ZrO2, diffusion of the Cl_O-V_O complex, monoclinic, q=+1 by r2SCAN meta-GGA (remark: At the highest saddle the closed shell isn't the lowest electronic state; this method missed its lab check) -> hopping barrier within the (1 0 0) plane 2.49 eV
In2O3, diffusion of the Zn_In-V_In complex, bixbyite, q=-4 by HSE06 hybrid DFT (remark: The guest and the vacancy have formal charges of one sign, so they may repel, and be kept together only by the definition; this method missed its lab check) -> migration energy barrier for 3D percolation 1.96 eV
monoclinic Al2O3 (No. 12), He hopping between interstitial positions, θ-phase, q=0 by r2SCAN meta-GGA -> migration energy (E_m) parallel to [0 1 0] 0.86 eV, upper limit of the migration energy within the (2 0 -1) plane 2.00 eV, upper bound for the barrier height of long-range 3-D migration 2.36 eV
trippkeite (CuAs2O4), Cu vacancy migration, ion charge: 2, path: the easiest by HSE06 on a learned potential's paths -> diffusion energy barrier 1.02 eV